Computed values

| formula | case | theory | length of the new Al-F bond in the product [Å] |
|---|---|---|---|
| chlorinated (0001) face of α-phase Al<sub>2</sub>O<sub>3</sub> with surface densities of 5.1 nm⁻² for terminal Cl and 5.1 nm⁻² for μ-OH | etch step *AlCl + *OH + HF(g) → *AlCl-F + H2O(g) (HF turning OH into H2O), A<sub>cell</sub> = 1.37 nm² | r2SCAN+rVV10 | 1.81 |